compound & space group & method & mean Fermi velocity [10⁵ m/s] \\
\hline
GaAuSeTe & P4/mmm, No. 123 & DFT (r2SCAN) & 7.255 \\